Simulation summary

[harmonic transition-state theory on r2SCAN+rVV10//rev-vdW-DF2] reaction SiH₃(a) → SiH₂(a) + H(a) on δ-Ni₂Si(100), Ni termination, b < a < c axis convention (remark: the same calculation in rev-vdW-DF2 missed its lab check on barriers): log10 k_f(200 °C) in s⁻¹ = 9.4, log10 k_f(300 °C) in s⁻¹ = 10.1, log10 k_f(400 °C) in s⁻¹ = 10.7, log₁₀(k_−1/s⁻¹), reverse step, per site with θ = 1 for each reacting adsorbate, T = 300 °C = 13.0